DFT results

MS-B86bl predicts that CaHgSn in P63mc has a near-Fermi-level density of states (DOS, window half-width ≈ 0.2 eV) of 0.147 states/eV per atom. DFT (PBEsol) predicts that Ca4InSb in P4/mmm has a near-Fermi-level density of states (DOS, window half-width ≈ 0.2 eV) of 0.405 states/eV per atom, a shear modulus (VRH average) of 18.02 GPa, an isotropic Young's modulus in the Voigt–Reuss–Hill (VRH) scheme of 45.28 GPa, an elastic modulus C11 of 52.03 GPa, an elastic modulus C12 of 25.75 GPa and an elastic modulus C13 of 15.54 GPa. DFT (LDA) predicts that the (110) surface of Ca5Pd4Ag in P4/mmm (7.4 Å film) has a near-Fermi-level density of states (DOS, window half-width ≈ 0.2 eV) of 0.382 states/eV per atom. SOGGA predicts that the (100) surface of Ni3Al2 in Fdd2 (4.2 Å film) has a near-Fermi-level density of states (DOS, window half-width ≈ 0.2 eV) of 0.920 states/eV per atom. DFT (PBEsol) predicts that a (100)-oriented YCoSn surface in #62 (14.4 Å film) has a near-Fermi-level density of states (DOS, window half-width ≈ 0.2 eV) of 0.757 states/eV per atom. DFT (PBEsol) gives a (10-10)-oriented Sc3ZnAl3Ge2 surface in #189 (5.9 Å film) a near-Fermi-level density of states (DOS, window half-width ≈ 0.2 eV) of 0.404 states/eV per atom. DFT (PBEsol) gives the (010) surface of TiNbAl6 in C2/m (9.5 Å film) a near-Fermi-level density of states (DOS, window half-width ≈ 0.2 eV) of 0.608 states/eV per atom. hybrid DFT (HSE06) predicts that the (100) surface of Ni5Ge in Cmmm (10.6 Å film) (remark: doubtful: the run may have ended in a false, metastable or unconverged electronic or spin state) has a near-Fermi-level density of states (DOS, window half-width ≈ 0.2 eV) of 0.281 states/eV per atom, an electron spin polarization in an energy window around EF of 13.02 % and a largest atomic spin magnetic moment of 1.014 μB. hybrid DFT (HSE06) gives a film with its surfaces parallel to the (110) planes of ZrTiCoPd (about 8 Å thick (on the ordered crystal's own axes)) a near-Fermi-level density of states (DOS, window half-width ≈ 0.2 eV) of 0.586 states/eV per atom. DFT (LDA) gives a (100)-oriented Rb2OsCl4Br2 surface in #139 (10.7 Å film) a near-Fermi-level density of states (DOS, window half-width ≈ 0.2 eV) of 0.692 states/eV per atom, an electron spin polarization in an energy window around EF of -98.78 % and a largest atomic spin magnetic moment of 1.301 μB. rMS-RPBEl predicts that a (101)-oriented LaCr2P2 surface in #139 (3.6 Å film) has a near-Fermi-level density of states (DOS, window half-width ≈ 0.2 eV) of 0.613 states/eV per atom, an electron spin polarization in an energy window around EF of 55.01 % and a largest atomic spin magnetic moment of 0.485 μB. SOGGA gives a (001)-oriented Au8ZnAl2 surface in #2 (19.8 Å film) (remark: doubtful: the cells may differ in a second way, such as a distortion that only some of them made, so their differences needn't come from the stated change) a near-Fermi-level density of states (DOS, window half-width ≈ 0.2 eV) of 0.311 states/eV per atom.